Simulation summary

| crystal | symmetry | theory | result |
|---|---|---|---|
| LiCuAlBS4 | Pc | r2SCAN | electron DOS mass 1.48 m_0; hole density-of-states effective mass 5.25 m_0; smallest vertical gap to the next band up among states near the conduction band edge 0.46 eV; minimum directional electron effective mass 0.62 m_0; maximum directional electron effective mass 4.46 m_0; abs(E_c↑ − E_c↓) 0.00 eV |
| VGaI2Br | #63 | r2SCAN+rVV10 | electron DOS mass 1.36 m_0; hole density-of-states effective mass 11.64 m_0; smallest vertical gap to the next band up among states near the conduction band edge 0.66 eV; minimum directional electron effective mass 0.56 m_0; maximum directional electron effective mass 10.77 m_0; abs(E_c↑ − E_c↓) 0.00 eV |
| AlGeSbO6 | P42nm | r2SCAN+rVV10 | electron DOS mass 0.32 m_0; hole density-of-states effective mass 1.35 m_0; smallest vertical gap to the next band up among states near the conduction band edge 1.87 eV; minimum directional electron effective mass 0.30 m_0; maximum directional electron effective mass 0.34 m_0; abs(E_c↑ − E_c↓) 0.00 eV |
| As4S6 | #227 | r2SCAN+rVV10, without spin-orbit coupling, at 300 K | electron DOS mass 2.51 m_0; hole density-of-states effective mass 5.36 m_0 |
| SnGaF7 | #4 | r2SCAN+rVV10 | electron DOS mass 0.45 m_0; hole density-of-states effective mass 12.92 m_0; smallest vertical gap to the next band up among states near the conduction band edge 2.41 eV; minimum directional electron effective mass 0.44 m_0; maximum directional electron effective mass 0.47 m_0; abs(E_c↑ − E_c↓) 0.00 eV |